monoclinic Ni3Sn4(001)/orthorhombic Sc2S3(111) was studied in r2SCAN+rVV10 with HSE06 band edges (remark: this method failed a lab check: a barrier's change between two metals on one substrate), where its n-type SBH equals 0.246 eV and its p-type SBH equals 1.69 eV. Within r2SCAN+rVV10 with HSE06 band edges, hexagonal TaB2(10-12)/wurtz-stannite AgCd2GaS4(100) (remark: this method failed a lab check: a barrier's change between two metals on one substrate) is found to have an n-type SBH of 0.443 eV and a p-type SBH of 1.78 eV. Within r2SCAN+rVV10 with HSE06 band edges, the Ga(010)–1L-SnSe interface (remark: the sheet didn't stay whole; this method failed a lab check: a barrier's change between two contacts, against spectra) is found to have an n-type SBH of 0.695 eV and a p-type SBH of 0.850 eV. cubic ZrRu(110)/cubic RuSi(110) was studied in r2SCAN+rVV10 with HSE06 band edges (remark: this method failed a lab check: a barrier's change between two metals on one substrate), where its n-type SBH equals 0.425 eV and its p-type SBH equals 0.271 eV.